Simulation summary

| Crystal | Method | Energy change from the start [eV] |
|---|---|---|
| Si: the Si(001) surface with 2 F and 1 Si added, structure c36c48 | PBEsol | -2.36 |